DFT results

HfN (space group Fm3̄m, #225), C diffusing interstitially, C_N at rest (N ejected), p(CH₄) = p(H₂) = 1 bar, infinite dilution, compound formation suppressed | RPBE + harmonic transition-state theory on rescaled r2SCAN geometries and vibrations (remark: not checked against measurements; reaching this path from the most stable site may cost more) | log10 of the permeability in atoms/(m s) (100 °C): -69.6 | log10 of the permeability in atoms/(m s) (400 °C): -26.2 | log10 of the permeability in atoms/(m s) (800 °C): -5.8
Ti₂AlN (space group P6₃/mmc, #194), O diffusing interstitially, highest-D direction, (001) in-plane, exposed to H₂O and H₂ each at 1 bar, Henrian behavior and no compound precipitation assumed | RPBE + harmonic transition-state theory on rescaled r2SCAN geometries and vibrations (remark: not checked against measurements; one saddle of the network is mostly a move of host atoms, with an assumed prefactor; beyond the dilute limit, so only a formal value) | log10 of the permeability in atoms/(m s) (100 °C): 11.5 | log10 of the permeability in atoms/(m s) (400 °C): 15.4 | log10 of the permeability in atoms/(m s) (800 °C): 17.5